At the r²SCAN level, an O_i center in molybdenum mononitride (MoN) [Pnma, No. 62] (most stable site, O takes a site of N and pushes that atom out, O next to 6 Mo and 4 N, host N displaced off the lattice sites) shows a d_min(O-Mo) of 2.23 Å, a d_min(O-N) of 2.75 Å and an O–vacancy distance (vacancy on the nearest ideal N site) of 0.05 Å.